amorphous InGaZnO4 of low density (5.53 g/cm³), Zn atom (bonded to 3 O and 1 H; to 3 O without the defect; 1.72 Å from the defect) at interstitial H (charge -1; as H on metal; nearest metals Zn at 1.7 Å, Zn at 1.7 Å, Ga at 3.3 Å, Zn at 3.5 Å and In at 3.7 Å)
functional: LAK on r2SCAN geometries
remark: such values missed their lab check; a learned potential made the glass; usually not the lowest form at this charge
C_Q(⁶⁷Zn): -15.2 MHz

amorphous InGaZnO_x (In/Ga/Zn molar ratio 1/1/2), Zn atom (bonded to 4 O; 3.02 Å from the defect) at interstitial H (charge -1; as a hydroxyl; nearest metals Zn at 2.5 Å, In at 2.6 Å, Zn at 2.6 Å, Zn at 2.9 Å and Zn at 3.0 Å)
functional: LAK on r2SCAN geometries
remark: such values missed their lab check; a learned potential made the glass; it may ionize in a larger cell; metals trap two of the electrons, and in HSE06 such forms are almost never as stable as charge +1; includes a lasting rearrangement of the glass
C_Q(⁶⁷Zn): 27.0 MHz